Calculated properties

La + Hf system (two neutral atoms in free space), lowest state identified, spin-unrestricted SCF by scalar-relativistic r2SCAN => mean-square total spin ⟨S²⟩ at a distance of 0.4 Å 0.75, mean-square total spin ⟨S²⟩ at a distance of 0.45 Å 0.75, mean-square total spin ⟨S²⟩ at a distance of 0.5 Å 0.75, mean-square total spin ⟨S²⟩ at a distance of 0.6 Å 0.75, mean-square total spin ⟨S²⟩ at a distance of 0.7 Å 1.79, mean-square total spin ⟨S²⟩ at a distance of 0.8 Å 0.98
Si (#227), H interstitial at the (111) intrinsic stacking fault, charge state +1, relative to its most stable bulk site by PBEsol on rescaled r2SCAN geometries (VASP) (remark: not checked against measurements) => site energy at 1.6 Å from the fault center with 2 Si neighbors -0.034 eV
clean Cu(111) surface, tetrakis(dimethylamido)hafnium adsorbed on a full inhibitor layer of HCOOH (bound by HCOOH → CHO2* + ½ H2; 6.7 per nm²), less one molecule per cell,, 1.48 nm² surface unit cell, gas-phase pressure of 10 Pa by transition-state theory on optB88-vdW//r2SCAN+rVV10 (remark: not checked against measurements; the inhibitors move aside, over an unknown barrier; with estimated vibrations) => log10 θ_mol,eq (fractional, non-reactive) at 250 °C -2.1
amorphous MoO3, OH coverage 4.1 nm⁻² (native MoOx model), reaction [C2H5O]* + Hf(NMe2)4 → NMe2* + [C2H5O]Hf(NMe2)3 (Hf(NMe2)4 = tetrakis(dimethylamido)hafnium) at a full inhibitor layer of ethanol (bound by EtOH + OH* → C2H5O* + H2O; 3.4 per nm²), 1.46 nm² surface unit cell, gas-phase pressure of 10 Pa by transition-state theory on optB88-vdW//r2SCAN+rVV10 (remark: not checked against measurements; from a constrained structure, not a true saddle; its electronic state is in doubt; one patch of a glass that a learned potential made; with estimated vibrations) => Arrhenius Ea of the reaction from the adsorbed state at 250 °C 0.20 eV, log k (base 10, k in s⁻¹) for the surface reaction from the adsorbed state at 250 °C 11.2
hydrogen-terminated Si-face 4H-SiC(0001) surface (one H on each surface Si), band of the Si-H stretch of SiH bonded to three C (5 modes per cell) at the reacting site before the step Si-H* + MoO2Cl2 → Si-MoO2Cl* + HCl, 1.0 nm² supercell by rev-vdW-DF2 => bond length averaged over the stretching bonds 1.502 Å
MoP (P-6m2), free-standing 0.8 nm thick (0001) film, 5 atomic layers, both faces Mo-terminated, with 5.5 H atoms/nm² adsorbed in an ordered layer on the top face, 300 K, current along [1-100] by RPBE on rescaled r2SCAN geometries (remark: not checked against measurements; functionals differ widely on its moments) => width-normalized ballistic conductance 8.29 G₀/nm, ballistic conductance per unit cross-sectional area 0.803 ×10¹⁵ S/m², area-normalized ballistic conductance relative to bulk 1.34, fraction of bulk conductivity at the same constant scattering time 0.543, fraction of the adsorbate-free film's ballistic conductance along the same lattice direction 0.811
monoclinic HfO2 (P21/c), Mn on Hf's site, charge 0, spin 3/2, about C1 symmetry, nucleus: O with 1 Mn at 2.03 Å and 3 Hf at 2.16 to 2.27 Å, 2.03 Å from the atom with the most spin by r2SCAN on HSE06 geometries (remark: in a test radical the isotropic part was over 25% off the all-electron value) => isotropic ¹⁷O hyperfine constant A_iso 0.21 MHz, A_dip(¹⁷O) (A∥ = A_iso + 2A_dip) 1.75 MHz
Pt in place of one Al atom 4.4 Å below the Al/Ir-terminated IrAl(110) surface by RPBE on rescaled rev-vdW-DF2 geometries (remark: the same calculation in rev-vdW-DF2 missed its lab check on pure metals) => ΔE_sub (Pt from Pt(s), Al to Al(s)) 3.34 eV
amorphous Ga-Zn mixed oxide with a molar Ga-to-Zn ratio of 1:1, O atom (neighbours Ga at 1.90 Å (which has 3 O), Ga at 1.90 Å (5 O), Ga at 1.91 Å (4 O); H at 2.21 Å; 1.67 Å from the defect) at an O vacancy holding one H (charge -1; as H on metal; the missing O was bonded to 3 Ga; nearest metals Ga at 1.8 Å, Ga at 1.9 Å, Ga at 2.3 Å, Zn at 3.1 Å and Zn at 3.2 Å) by HSE06 ΔSCF on r2SCAN geometries (remark: not checked against measurements; a learned potential made the glass; metals trap two of the electrons, and in HSE06 such forms are almost never as stable as charge +1; without the cell's charged background, about 0.2 eV higher per unit of positive charge) => O 1s binding energy relative to the average for oxygen in the defect-free film -0.14 eV
calcium and silicon co-doped AlN, hexagonal BN-like polymorph with planarity enforced, 8.33% and 8.33% of cation sites respectively, film constrained in plane to the (0001) net of the wurtzite phase, equibiaxial strain -3%, alloy modeled by one Al40Ca4Si4N48 SQS by DFT (LDA) (remark: not checked against measurements) => a lattice parameter 3.030 Å, c 5.422 Å
(0001) face of beta-Si3N4 covered with 6.0 OH and 6.0 NH per nm², ordered monolayer of the aminosilane C8H21NSi (O-H* + R-SiMe2(NMe2) → O-SiMe2R* + HNMe2, R = butyl), areal density 2 nm⁻², 1-molecule supercell by BEEF-vdW on rev-vdW-DF2 geometries (remark: not checked against measurements) => energy of reaction per attached molecule starting from the unfunctionalised substrate and the gas (negative if downhill) -1.18 eV
amorphous In-Ga-Zn-O (In:Ga:Zn = 1:3:2), O atom (bonded to 1 In and 3 Ga; 2.74 Å from the defect) at interstitial H (charge -1; as H on metal; nearest metals Ga at 1.6 Å, Zn at 1.8 Å, Ga at 3.0 Å, Ga at 3.3 Å and Zn at 3.4 Å) by DFT-r2SCAN (remark: such values missed their lab check; a learned potential made the glass; usually not the lowest form at this charge) => ¹⁷O quadrupole coupling constant (C_Q) 1.03 MHz, quadrupole asymmetry parameter η 0.69